First-principles data

one Ir adatom on Ir(111) with substitutional Cu at x = 0.25 in the first atomic layer was studied in RPBE (remark: the same calculation in r2SCAN+rVV10 missed its lab check on metal adatoms; the added element's arrangement is assumed), where its adsorption energy referenced to the isolated gas-phase atom (negative if bound) equals -5.285 eV.
S_Sb in aluminum antimonide AlSb (space group F-43m) was studied in DD-RSH-CAM (remark: spin-orbit coupling matters here, and is left out; not converged with the cell's size; a charge may not be stable; this method missed its lab check), where its E(0/-) - E_VBM equals 1.77 eV and its E_CBM - E(0/-) equals 0.02 eV.
Within LDA on r2SCAN+rVV10 geometries, a freestanding HfO₂ membrane with (101) faces and 8 cation layers, derived from the polar oIII polymorph (Pca2_1) (polar axis c, 1×2 cell, with 3 × (F⁻ added on the positive face and O replaced by F on the negative face) per 73 Å² cell) (remark: not checked against measurements) is found to have a total energy of the corresponding bulk phase relative to the bulk m-phase (P21/c) of 48.6 meV per cation and a difference in vacuum energy level, positively poled face minus negatively poled face of 1.11 eV.
Within PBE0-D3(BJ)//ωB97X-D3(BJ), the gas-phase ion-pair formation e⁻ + EtOH → C2H5⁺ + OH⁻ + e⁻ (parent molecule: ethanol) (remark: not checked against measurements) is found to have a thermochemical onset at 0 K of 10.43 eV.
Within r2SCAN, an O atom (bonded to 2 In and 2 Zn at 1.96 to 2.24 Å) in amorphous InGaZnO4 of low density (4.75 g/cm³) (defect-free, quenched sample 7) (remark: such values missed their lab check; a learned potential made the glass) is found to have a C_Q(¹⁷O) of 1.90 MHz and an electric-field-gradient (EFG) asymmetry η of 0.83.
Within PBEsol, the A step (close-packed, with a square microfacet) on the N-ended (111) surface of TiN (space group Fm-3m) (unreconstructed, one layer high, from the vicinal (223) surface with terraces 12.0 Å wide, lowest-energy edge termination in PBEsol at midway chemical potentials, whose least coordinated atom is N with 3 neighbours, with 0.33 fewer N atoms per period than the crystal and its terraces would have, mean over the N atoms with 3 neighbours within 2.53 Å) is found to have an outward displacement from the bulk position normal to the vicinal surface of -0.20 Å and a mean signed deviation of bond lengths from their bulk values of -9.7 %.
the aqueous reaction H2O2 + H14Si9 (SMILES [SiH2]1[SiH]2[SiH2][SiH]3[SiH2][SiH]1[SiH2][SiH]3[SiH2]2) → H2O + H14OSi9 (SMILES O1[SiH2][SiH]2[SiH2][SiH]3[SiH2][SiH]1[SiH]([SiH2]2)[SiH2]3) (undissociated molecules at 1 mol/L in pure water, no explicit solvent) was studied in PBE0-D3(BJ)/SMD//B3LYP-D4 (remark: checked against only a few measurements), where its free energy of reaction ΔG_r (T = 25 °C) equals -446.9 kJ mol⁻¹.
Within r2SCAN+rVV10//rev-vdW-DF2, *CH₃CCHCCH₂ → *CH₃CCHCCH + *H on the Co/Si-terminated CoSi(100) facet (remark: not checked against measurements; the slab's lower magnetic state isn't used) is found to have a surface reaction energy ΔE, each adsorbate in its own cell of -0.09 eV.
MoCl5 adsorbed on a full inhibitor layer of butyltrihydroxysilane (bound by Si(nBu)(OH)3 + OH* → SiC4H11O3* + H2O; 3.6 per nm²), less one molecule per cell, on amorphous Al2O3 with 7.2 OH per nm² (1.11 nm² cell) was studied in rev-vdW-DF2//r2SCAN+rVV10 (remark: not checked against measurements; includes a rearrangement of the surface; one patch of a glass that a learned potential made; the reference layer relaxed to a lower form; the slab has a lower form), where its molecular adsorption energy (negative if bound) equals -1.05 eV.
H substituting for N in free-standing single-layer h-BN was studied in rev-vdW-DF2 (remark: depends on the cell's size; not checked against measurements), where its formation energy when neutral (from H2 gas and N2 gas) equals 5.98 eV.
Within ωB97X-D3(BJ), gaseous Cd(OH)2 (name: dihydroxocadmium) is found to have a zero-point energy correction of 0.685 eV, a minimum harmonic frequency ω_min of 135 cm⁻¹ and a highest harmonic vibrational frequency of 3901 cm⁻¹.
The F_O-Hᵢ associate in β-Ga₂O₃ (space group C2/m) (charge 0, at a 3-fold site of O, C1 symmetry, local vibrational mode: the highest of 3, mainly a stretch of Ga-H) was studied in r2SCAN (remark: rough, as the stretch pulls hard on its neighbours), where its H→D isotope shift of the defect's harmonic vibrational frequency equals -523.3 cm⁻¹ and its harmonic H/D frequency ratio with the defect's H replaced by D equals 1.401.